First-principles data

tetragonal LaCoC (P4₂/mmc), neutral La vacancy, 24 atoms per supercell
functional: hybrid DFT (HSE06)
remark: doubtful
near-Fermi-level density of states (DOS, window half-width ≈ 0.4 eV): 0.376 states/eV per atom

tetragonal Hf₅Si₄ (P4₁2₁2), Hf-site Ta (6-fold site), 1 out of 20
functional: HSEsol
near-Fermi-level density of states (DOS, window half-width ≈ 0.4 eV): 0.373 states/eV per atom

monoclinic Nb₄IrPd₃Si₄ (Pm), neutral Pd on the Nb site (site 2 of 4), 24 atoms per supercell
functional: DFT (LDA)
near-Fermi-level density of states (DOS, window half-width ≈ 0.4 eV): 0.536 states/eV per atom

trigonal Ti₁₀Si₇ (P3̄1m), neutral O interstitial, 34 atoms per supercell
functional: DFT (PBEsol)
near-Fermi-level density of states (DOS, window half-width ≈ 0.4 eV): 0.621 states/eV per atom

tetragonal Ta₂Pd₉Zn (P4/mmm)
functional: hybrid DFT (HSE06)
remark: doubtful
near-Fermi-level density of states (DOS, window half-width ≈ 0.4 eV): 0.312 states/eV per atom

ZrTi3N (Pm-3m)
functional: hybrid DFT (HSE06)
near-Fermi-level density of states (DOS, window half-width ≈ 0.4 eV): 0.737 states/eV per atom

monoclinic CaPd₄Au₈ (C2/m)
functional: DFT (r2SCAN)
near-Fermi-level density of states (DOS, window half-width ≈ 0.4 eV): 0.366 states/eV per atom

tetragonal RhPdNi₂Ge₂ (P4mm), neutral Rh vacancy, 24 atoms per supercell
functional: DFT (LDA)
near-Fermi-level density of states (DOS, window half-width ≈ 0.4 eV): 0.374 states/eV per atom

monoclinic Mg₂ZrIr₃ (P2/m), Zr-site Hf, 1 out of 8
functional: optB88-vdW
near-Fermi-level density of states (DOS, window half-width ≈ 0.4 eV): 0.309 states/eV per atom

orthorhombic Ni₂SnAs (Pmmn)
functional: optB88-vdW
near-Fermi-level density of states (DOS, window half-width ≈ 0.4 eV): 0.529 states/eV per atom

tetragonal MnRh₂Ga (P4/mmm), Ga-site Li, 1 out of 8
functional: DFT (r2SCAN)
near-Fermi-level density of states (DOS, window half-width ≈ 0.4 eV): 0.538 states/eV per atom
spin polarisation near the Fermi level: 44.11 %
total magnetic moment per cell: 34.9 μB
maximum site-projected spin moment: 3.903 μB

trigonal MoCrC₂ (P3̄m1), neutral C vacancy (site 1 of 2), 32 atoms per supercell
functional: hybrid DFT (HSE06)
near-Fermi-level density of states (DOS, window half-width ≈ 0.4 eV): 0.358 states/eV per atom

monoclinic TiMo₃S₇Se (Pm), S-site As (site 6 of 7), 1 out of 28
functional: rVV10
near-Fermi-level density of states (DOS, window half-width ≈ 0.4 eV): 0.351 states/eV per atom

L12 VCo₃, Co-site Nb, doped with 16.7% niobium
functional: DFT (r2SCAN)
near-Fermi-level density of states (DOS, window half-width ≈ 0.4 eV): 0.899 states/eV per atom

orthorhombic Y₂Ir₃AuSi₄ (C222), neutral Si vacancy (site 2 of 3), 40 atoms per supercell
functional: DFT (PBEsol)
near-Fermi-level density of states (DOS, window half-width ≈ 0.4 eV): 0.565 states/eV per atom

tetragonal Sr₂Au₃Zn₄Sn (P4̄m2), neutral Zn vacancy (site 2 of 3), 30 atoms per supercell
functional: rev-vdW-DF2
near-Fermi-level density of states (DOS, window half-width ≈ 0.4 eV): 0.420 states/eV per atom

Ba2Pt2InPbGe4 (P4mm)
functional: BEEF-vdW
near-Fermi-level density of states (DOS, window half-width ≈ 0.4 eV): 0.376 states/eV per atom

tetragonal SrLaNiO₄ (I4mm)
functional: DFT (r2SCAN)
near-Fermi-level density of states (DOS, window half-width ≈ 0.4 eV): 0.119 states/eV per atom
spin polarisation near the Fermi level: 93.01 %
maximum site-projected spin moment: 1.012 μB

2H-NbS₂, Nb-site Sc, doped with 12.5% scandium
functional: HSE06+D3(BJ)
remark: doubtful: the cells may differ in a second way, such as a distortion that only some of them made, so their differences needn't come from the stated change
near-Fermi-level density of states (DOS, window half-width ≈ 0.4 eV): 0.329 states/eV per atom

monoclinic Sr₂PdNiAs₄ (Pm), Pd-site Pt, 1 out of 4
functional: HSE03
near-Fermi-level density of states (DOS, window half-width ≈ 0.4 eV): 0.323 states/eV per atom

rhombohedral Tl₂InTiCl₆ (R3̄)
functional: DFT (PBEsol)
near-Fermi-level density of states (DOS, window half-width ≈ 0.4 eV): 0.409 states/eV per atom
spin polarisation near the Fermi level: 95.81 %
VRH shear modulus G: 4.50 GPa
Young's modulus (Voigt–Reuss–Hill average): 12.24 GPa
C11: 32.38 GPa
C12: 20.13 GPa

orthorhombic Ta₂Ni₂GeSi (Pmc2₁), Si-site Ga, 1 out of 4
functional: DFT (PBEsol)
near-Fermi-level density of states (DOS, window half-width ≈ 0.4 eV): 0.572 states/eV per atom

6R-TaSe₂, Se-site P (site 4 of 4), doped with 25% phosphorus
functional: HSE12
near-Fermi-level density of states (DOS, window half-width ≈ 0.4 eV): 0.291 states/eV per atom

1T-VS₂ (P3̄m1)
functional: r²SCAN+D3(BJ)
near-Fermi-level density of states (DOS, window half-width ≈ 0.4 eV): 0.547 states/eV per atom
spin polarisation near the Fermi level: 68.33 %
maximum site-projected spin moment: 1.086 μB

cubic Laves phase TaCr₂, Ta-site Mo, doped with 25% molybdenum
functional: MS2
near-Fermi-level density of states (DOS, window half-width ≈ 0.4 eV): 1.055 states/eV per atom

TiNi3Si8 (R-3m)
functional: vdW-DF2
near-Fermi-level density of states (DOS, window half-width ≈ 0.4 eV): 0.464 states/eV per atom

hexagonal Zr₃Nb₂MoN₆ (P6̄m2), neutral Mo on the Zr site (site 2 of 2), 48 atoms per supercell
functional: DFT (PBEsol)
near-Fermi-level density of states (DOS, window half-width ≈ 0.4 eV): 0.407 states/eV per atom

orthorhombic Ag₂GeSbS₄ (Pmn2₁), Sb-site Bi, 1 out of 4
functional: BEEF-vdW
near-Fermi-level density of states (DOS, window half-width ≈ 0.4 eV): 0.134 states/eV per atom

Ag6ZnGa5 (C2/m), neutral Ga vacancy (next to 6 Ag, 5 Ga and 1 Zn), 36-atom cell
functional: DFT (r2SCAN)
near-Fermi-level density of states (DOS, window half-width ≈ 0.4 eV): 0.307 states/eV per atom

Ta2NbB6 (P-31m)
functional: DFT (LDA)
near-Fermi-level density of states (DOS, window half-width ≈ 0.4 eV): 0.320 states/eV per atom

V7Rh (Im-3m)
functional: DFT (r2SCAN)
near-Fermi-level density of states (DOS, window half-width ≈ 0.4 eV): 1.201 states/eV per atom

cubic VRu₂Zn (Fm3̄m), neutral Zn on the vanadium site, 32 atoms per supercell
functional: DFT (PBEsol)
near-Fermi-level density of states (DOS, window half-width ≈ 0.4 eV): 0.836 states/eV per atom